SrZrBi2 in R-3m, no. 166 by DFT-PBE -> electronic DOS in a window of about ±0.2 eV centered on the Fermi energy 0.265 states/eV per atom, avg. Fermi velocity vF 5.692 10⁵ m/s
ordered Sn0.5Ge0.5Te0.5Se0.5 in Cm, no. 8 by DFT-PBEsol (remark: doubtful: it includes the strain energy of another functional's geometry) -> formation energy from the elements -0.23 eV atom⁻¹
ordered Hf0.4Zr0.6C in R-3m, no. 166 by PET-OMAD-S (machine-learned potential) -> formation energy from the elements -0.96 eV atom⁻¹
CdAs2O6 in P-31m, no. 162 by DFT (r2SCAN) -> calculated band gap Eg 2.99 eV